With r2SCAN+D3(BJ), we obtain for PtNO2F6 in Cmmm (at 1 GPa) a lowest zone-center optical phonon frequency (negative if imaginary) of -292.8 cm-1.

With DFT-PBEsol, we obtain for TiSiO4 in I41md a theoretical E_gap of 1.57 eV.

With DFT-r2SCAN, we obtain for Zn7S4TeSe2 in Cm a theoretical E_gap of 1.49 eV.

With DFT-r2SCAN, we obtain for TiSi4C5 in I-4 (biaxial ε∥ = +2.4%, (001) plane) a strain perpendicular to the (001) plane of -2.180 %.

Calculations on TiTaInC in P63mc with PET-OMat-S (machine-learned potential) yield a G_VRH of 93.94 GPa, a Hill-averaged Young's modulus of 230.6 GPa, an elastic tensor component C11 of 264.5 GPa, an elastic tensor component C12 of 73.73 GPa, an elastic tensor component C13 of 84.08 GPa and an elastic tensor component C33 of 256.0 GPa.

Calculations on MgHg2Zn3S6 in P3m1 with DFT-PBEsol yield a lowest zone-center optical phonon frequency (negative if imaginary) of 21.10 cm-1.

With DFT-PBEsol, we obtain for Ag3AuS2 in R32 a static dielectric constant κ of 13.8.

Calculations on NiAlGa in Amm2 with DFT-PBEsol yield an E_form of -0.38 eV/atom.